crystal & system & theory & Bader charge of the reacting Cu atom at the transition state [e] & Bader charge of the reacting S atom at the transition state [e] & Bader charge of the reacting H atom at the transition state [e] \\
\hline
Cu (110), bare & reaction BuSH → SBu* + H* (by S-H scission; BuSH = butanethiol), 1.08 nm² surface unit cell & r2SCAN+rVV10 & 0.12 & -0.23 & -0.03 \\